In1 S6 Sb3 in #160, +4.5% shear strain between [11-20] and [1-100] by PBE+D3(BJ) -> electron effective mass 0.24 mₑ